Tb$_{2}$OS$_{2}$ in P2$_{1}$/c, calculated at 300 K by r2SCAN -> lattice thermal conductivity 3.7 W/(m K), isotopically pure lattice thermal conductivity 3.7 W/(m K), lattice thermal conductivity in 100 nm grains 2.5 W/(m K), lattice thermal diffusivity 2.0 mm²/s, isochoric heat capacity 1.89 MJ/(m³ K), heat capacity weighted anharmonic linewidth percent of frequency 1.5
Ni6O7 in P-1, at 300 K by r²SCAN+U -> lattice thermal conductivity 9.7 W/(m K), isotopically pure lattice thermal conductivity 9.8 W/(m K), lattice thermal conductivity in 100 nm grains 6.2 W/(m K), lattice thermal diffusivity 2.8 mm²/s, isochoric heat capacity 3.41 MJ/(m³ K), heat capacity weighted anharmonic linewidth percent of frequency 1.6
CrSbO$_{5}$ in C2/c, calculated at 600 K by r²SCAN+U -> lattice thermal conductivity 4.3 W/(m K), isotopically pure lattice thermal conductivity 4.3 W/(m K), lattice thermal conductivity in 100 nm grains 3.4 W/(m K), lattice thermal diffusivity 1.6 mm²/s, isochoric heat capacity 2.71 MJ/(m³ K), heat capacity weighted anharmonic linewidth percent of frequency 4.0
ZnGa2Te3S in P1, at 600 K by r²SCAN+rVV10 -> lattice thermal conductivity 3.3 W/(m K), isotopically pure lattice thermal conductivity 3.3 W/(m K), lattice thermal conductivity in 100 nm grains 2.0 W/(m K), lattice thermal diffusivity 2.2 mm²/s, isochoric heat capacity 1.48 MJ/(m³ K), heat capacity weighted anharmonic linewidth percent of frequency 2.7